DFT results

Within DFT-r2SCAN, HfMnAs$_{2}$ in P$\bar{6}$m2 is found to have a density of states at the Fermi level with spin-orbit coupling of 0.49 per eV per atom.

Within r2SCAN+rVV10, ZrBi$_{2}$ in C2/m is found to have a C$_{abs}$/V of a small sphere in water (400–700 nm) of 11 μm²/μm³ and a C$_{abs}$/V of a small sphere in water (700–1350 nm) of 4.9 μm²/μm³.

Mg$_{6}$HgPb$_{2}$ in P$\bar{6}$2m was studied in DFT-r2SCAN, where its ω$_{p}$ equals 4.56 eV, its rms Fermi velocity ⟨v_F²⟩^(1/2) equals 9.67 ×10⁵ m/s, its λ × ρ$_{0}$ equals 25.2 ×10⁻¹⁶ Ω m², its minimum plasma frequency equals 2.39 eV, its ħω_p (max) equals 7.14 eV and its product of resistivity and electron mean free path along the most favourable axis equals 11.4 ×10⁻¹⁶ Ω m².

MnRh5Ir2 in I4/mmm was studied in DFT-r2SCAN, where its J$_{s}$ equals 0.32 T and its electron spin polarisation at ε$_{F}$ equals 17 %.